DFT results

EuAg2Al3 (space group P6/mmm) | r2SCAN | Drude plasma energy ħΩ_p: 3.98 eV | r.m.s. Fermi speed: 5.61 ×10⁵ m/s | ρ_0 × λ: 18.4 ×10⁻¹⁶ Ω m² | ħω_p,min: 3.97 eV | maximum Drude plasma frequency: 3.98 eV | ρ_0λ along the best axis: 17.9 ×10⁻¹⁶ Ω m²
TaV5S2 (space group Immm, No. 71) | r2SCAN | formation energy per atom: -0.6 eV atom⁻¹